DFT results

According to DFT-r2SCAN, SnNb3S6 (space group P63/mcm) has a DOS at EF with SOC of 0.29 per eV per atom.

According to PBEsol+U, nine-layer rhombohedral barium ruthenate has a static dielectric constant of 53.6.